Computed values

SevenNet-0 (machine-learned potential) predicts that LiCo₂Si (#225) has an E_f of -0.4 eV atom⁻¹.

SevenNet-0 (machine-learned potential) gives ZrTaV₂GeSi (#6) (2:2 superlattice) an E_f of -0.6 eV atom⁻¹.

RPA@r2SCAN predicts that Mg₂CrMoN₄ (#187) (1:1 superlattice) has an E_f of -0.8 eV atom⁻¹.

HSE06 hybrid DFT gives LaYFe₂C₄ (#1) (2:2 superlattice) (remark: doubtful: it includes the strain energy of another functional's geometry) an E_f of -0.1 eV atom⁻¹.